PBEsol run on Ca2NiRh3 in R-3m, No. 166 finished: stiffness matrix element C33 = 216.6 GPa, stiffness matrix element C44 = 53.19 GPa, Poisson's ratio (Voigt–Reuss–Hill average) = 0.312, longitudinal sound velocity vl (polycrystalline) = 5.289 km/s, transverse sound velocity vt of the polycrystalline aggregate = 2.765 km/s, θD from the mean sound velocity = 361.2 K